Computed values

## In2 Sn1 Te4 Zn1 (P3m1)
r2SCAN, of the electrons alone, at long wavelengths results
Δn: 0.188
refractive index: 3.500

## Sr(ClO2)(IO3) (Cm)
HSE06, on the structure from r2SCAN, of the electrons alone, at long wavelengths results
HSE06 birefringence: 0.123
HSE06 refractive index: 1.668